First-principles data

Calculations on Sc₃Sn₅ [Fddd] with DFT (r2SCAN) yield a volume of 24.6 Å³ per atom.

With hybrid DFT (HSE06), we obtain for Rb₂VI₅ [Cm] a calculated least direct gap of 1.90 eV and a calculated band gap with spin-orbit coupling of 1.84 eV.

Calculations on C₁₄H₁₁ClN₂O [P1̄] with r2SCAN+rVV10 yield a bulk modulus of 14 GPa.

With hybrid DFT (HSE06), we obtain for Rb3Cu2MnBr8 [P-3m1] a calculated band gap of 0.00 eV.

With r2SCAN+rVV10, we obtain for Li2SrSnBr6 [C2/c] a calculated least direct gap with spin-orbit coupling of 3.61 eV.

Calculations on AlSn₄Sb₅ [R3m] with r2SCAN+rVV10 yield an electron density of states mass of 1.0 m_e, an effective density of conduction states at 300 K of 2.6e+19 per cm³, a distance to the next conduction band of 0.19 eV, a hole mass of 0.34 m_e, a hole density of states mass of 1.3 m_e and an effective density of valence states at 300 K of 3.9e+19 per cm³.

Calculations on BiGeTe₃ [P2₁/m] with r2SCAN+rVV10 yield a volume of 31.6 Å³ per atom.

With r2SCAN+rVV10, we obtain for PaHCl [R-3m] a calculated band gap of 0.00 eV.

With DFT (r2SCAN), we obtain for Mg₂RhGa₃ [C2/c] a volume of 16.7 Å³ per atom.

Calculations on Sr₈Ag [I4/mmm] with DFT (r2SCAN) yield a daylight through a 10 nm film of 62 %, a width of hyperbolic range of 0.00 eV and a mean interband ε2 from 800 to 2500 nm of 35.

Calculations on Cu₂NiS₃ [Cc] with DFT (r2SCAN) (remark: metallic, and in good metals electrons carry most of the heat) yield a bulk over shear modulus of 3.54, a longitudinal sound speed of 5.18 km/s, a transverse sound speed of 2.34 km/s, a mean sound speed of 2.64 km/s, a Debye temperature of 306 K and a minimum lattice thermal conductivity of 0.83 W/(m K).

Calculations on 4H-Ag [P6₃/mmc] with DFT (r2SCAN) yield an interband ε2 (3 eV) of 0.29 and an interband ε2 (5 eV) of 4.2.

With DFT (r2SCAN), we obtain for V₆SiC₃ [P2₁/m] an interband ε2 (3 eV) of 14 and an interband ε2 (5 eV) of 12.

With hybrid DFT (HSE06), we obtain for RaPbSi₂O₆ [Cmcm] a calculated band gap of 5.07 eV.

With r2SCAN+rVV10, we obtain for C₁₅H₉NO₄ [P1̄] a volume of 9.6 Å³ per atom.

Calculations on InGa₂SnS₆ [C2/c] with DFT (r2SCAN) yield a calculated band gap with spin-orbit coupling of 0.00 eV.

With DFT (r2SCAN), we obtain for HfCrAs₂ [P3̄m1] a log moment slope with log volume of 0.82 and a hydrostatic bulk modulus of 105 GPa.

Calculations on Cm₂RuH₆ [Fm3̄m] with DFT (r2SCAN) yield a formation energy with spin-orbit coupling of -0.504 eV/atom and a states at Fermi level with spin-orbit coupling of 0.34 per eV per atom.

Calculations on ZnSc₂(SeO₃)₄ [Pc] with hybrid DFT (HSE06) yield a calculated band gap of 5.67 eV.

With hybrid DFT (HSE06), we obtain for PbMg₆O₈ [Fm3̄m] a calculated least direct gap of 3.83 eV, a calculated band gap with spin-orbit coupling of 3.83 eV and a calculated least direct gap with spin-orbit coupling of 3.83 eV.

With DFT (r2SCAN), we obtain for Ni₇Sn₃ [C2/m] an interband ε2 (0.5 eV) of 67, an interband ε2 (0.75 eV) of 53, an interband ε2 (1 eV) of 50, an interband ε2 (1.25 eV) of 37, an interband ε2 (1.5 eV) of 27 and an interband ε2 (2 eV) of 15.

Calculations on Mg₂Pd₈Ag [C2/m] with DFT (r2SCAN) yield a resistivity times mean free path along worst axis of 17.3 ×10⁻¹⁶ Ω m².

Calculations on Ca₂ScNi₉ [R3̄m] with DFT (r2SCAN) yield a mean Bader basin volume (Ca) of 12.1 Å³, a mean Bader basin volume (Sc) of 11.2 Å³ and a mean Bader basin volume (Ni) of 14.3 Å³.

Calculations on MgNi₂TeO₆ [P2₁/c] with r2SCAN+U yield a Neel temperature of 15 K, a mean field temperature of 25 K, a Curie Weiss temperature of -16 K, a magnon bandwidth of 7.2 meV, a fastest magnon speed of 2.9 km/s and a slowest magnon speed of 0.89 km/s.